transition-state theory on r2SCAN+rVV10 gives the reaction MoCl5 → MoCl4* + Cl* at a full inhibitor layer of p-toluidine (bound by toluidine → C7H8N* + ½ H2; 2.0 per nm²) on clean (110) facet of W (surface cell area 1.48 nm², p = 10 Pa) (remark: not checked against measurements; each molecule is taken to wait as the bound ion; the inhibitors move aside, over an unknown barrier; with estimated vibrations) a log10 of the backward rate constant (s⁻¹) at 400 °C of 3.8. transition-state theory on rev-vdW-DF2//r2SCAN+rVV10 predicts that the reaction Ru(chd)(CO)3 → Ru(chd)(CO)2* + CO* (Ru(chd)(CO)3 = tricarbonyl(1,3-cyclohexadiene)ruthenium) at a full inhibitor layer of pyridine (bound by pyridine → pyridine*; 2.5 per nm²), less one molecule per cell, on clean (0001) facet of Ru (surface cell area 1.57 nm², p = 10 Pa) (remark: not checked against measurements; from a constrained structure, not a true saddle; other bonds change too; with estimated vibrations) has a log10 of the backward rate constant (s⁻¹) at 250 °C of 7.1 and a log10 of the reaction probability at 250 °C of 0.0.